(010)-oriented WTi surface (Cmmm), 6.8-Å-thick slab; optB88-vdW (remark: doubtful: it includes the strain energy of another functional's geometry); surface energy γ 2.60 J m⁻²
WMoCuLi2O8 (P1); PW91; calculated band-gap energy 0.45 eV
BiSb3Se2Te4, ultrathin sheet; DFT (PBEsol); ionization potential 5.07 eV
(110)-oriented PdCoMn2 surface (P4/mmm), 6.2-Å-thick slab; vdW-DF2; density of states within about 0.2 eV of the Fermi energy 0.867 states/eV per atom; degree of spin polarisation around EF 12.88 %; largest local magnetic moment (spin contribution) 3.878 μ_B